Calculated properties

Task: estimate the RPBE//rev-vdW-DF2 result for CH3C(O)CHCCCH* → CH2C(O)CHCCCH* + H* on Rh(100) (remark: not checked against measurements).
Answer: reaction energy for separately adsorbed reactants and products 0.00 eV

Task: estimate the optB88-vdW//rev-vdW-DF2 result for the reaction BH2OC(CH3)(CHC(CH3)(O))* → BHOC(CH3)(CHC(CH3)(O))* + H* on Ir(100) (remark: not checked against measurements; a bond is so stretched that an adsorbate may be little more than its pieces; a lower, chelated state may have been missed).
Answer: reaction energy for separately adsorbed reactants and products -0.60 eV

Q: What does r2SCAN+rVV10//rev-vdW-DF2 give for the elementary step CH<sub>3</sub>C(CH)OH* + * → CH<sub>3</sub>C(CH)O* + H* on NiAl(100) with Al termination (remark: not checked against measurements)?
A: The reaction energy for separately adsorbed reactants and products is -1.68 eV.

Q: What does rev-vdW-DF2 give for the reaction Al(acac)(CH3)2* → Al(acac)(CH3)* + CH3* on Al/Ru-terminated RuAl(110) (acac: acetylacetonate) (remark: this method puts whole depositions too far uphill)?
A: The reaction energy for separately adsorbed reactants and products is -0.14 eV.

Q: What does optB88-vdW//rev-vdW-DF2 give for decomposition of surface-bound Pt(cyclo-CH<sub>2</sub>CH<sub>2</sub>CHCHCH<sub>2</sub>CHCHCH)(CH<sub>3</sub>)<sub>2</sub> to adsorbed Pt(CH<sub>3</sub>)<sub>2</sub> and adsorbed cyclo-CH<sub>2</sub>CH<sub>2</sub>CHCHCH<sub>2</sub>CHCHCH on platinum (111) (remark: this method puts whole depositions too far uphill; an adsorbate's ring lies on the surface, and has nearly left its metal)?
A: The reaction energy for separately adsorbed reactants and products is -0.30 eV.

Task: estimate the r2SCAN+rVV10//rev-vdW-DF2 result for the reaction Hf(CH3O)(MeCp)2N* → Hf(CH3O)(MeCp)2* + N* on Hf/N-terminated HfN(100) (remark: this method puts whole depositions too far uphill).
Answer: reaction energy for separately adsorbed reactants and products 2.19 eV

Q: What does rev-vdW-DF2//r2SCAN+rVV10 give for the etch step (*Si)GeF3 + *Ge-F → *Si + *Ge + GeF4(g) (GeF4 leaving, with a neighbour's F; once the site has reacted with 2 F2) on (2×1)-reconstructed Si<sub>0.5</sub>Ge<sub>0.5</sub>(100) surface with each dimer atom terminated by one fluorine atom (at the Ge that starts bonded to F at 1.70, F at 1.76, F at 1.76, F at 2.27 and Si at 2.37 Å, whose 2.37 Å bond breaks, 1.22 nm² cell) (remark: not checked against measurements; may include the relief of strain in an etched pit; one random arrangement of the alloy)?
A: The reaction energy to the adsorbed products, before desorption is 0.89 eV.

Q: What does rev-vdW-DF2 give for the reaction Ru(dmpd)2* → Ru(dmpd)* + dmpd* on Ru(0001) (dmpd: 2,4-dimethylpentadienyl) (remark: this method puts whole depositions too far uphill)?
A: The reaction energy for separately adsorbed reactants and products is -3.02 eV.

Task: estimate the HSE06-D3(BJ)//r2SCAN+rVV10 result for the etch step (*O)2SiF2 + ClF3(g) → (*O)SiF3 + *OClF2 (ClF3 breaking the Si-O back bond; once the site has reacted with 1 HF) on F-terminated α-cristobalite SiO<sub>2</sub>(101) (4.9 F nm⁻²) (cell area 1.63 nm²) (remark: not checked against measurements).
Answer: energy change on forming the product from the separated reactants at the most favourable site identified -0.50 eV

Q: What does HSE06-D3(BJ)//r2SCAN+rVV10 give for the reaction SiH2Cl* → SiH2* + Cl* (decomposition of an adsorbed fragment; the group's Cl moves to a surface Ge atom that is three or more bonds from its site, and its Si atom bonds to a surface Ge atom that is two bonds from its site) at the two atoms of one dimer (Ge-SiH2Cl and Ge-Cl) on otherwise clean 2×1-reconstructed Ge(001) under an in-plane strain of −3.0% (2.41 nm² supercell) (remark: not checked against measurements; a state with two lone dangling bonds may have a lower, spin-polarized form; other bonds change too; the reference surface relaxed to a lower form)?
A: The E<sub>rxn</sub> is 0.64 eV.

Task: estimate the rev-vdW-DF2 result for the reaction Ta(CH3C(CH2)(CH3)N)(N(CH3)2)3* → Ta(N(CH3)2)3* + CH3C(CH2)(CH3)N* on N-terminated ε-TaN(10-11) (remark: this method puts whole depositions too far uphill).
Answer: reaction energy for separately adsorbed reactants and products -1.23 eV